Calculated properties

Within r2SCAN on HSE06 geometries, a selenium substitutional on carbon in 4H-silicon carbide [P6₃mc, #186] (4H, charge state +1, S = 1/2, hexagonal C site, approximately Cs symmetry) is found to have a sum of C atomic spin populations of 0.28 electrons, a sum of Se atomic spin populations of 0.02 electrons and a sum of Si atomic spin populations of 0.70 electrons.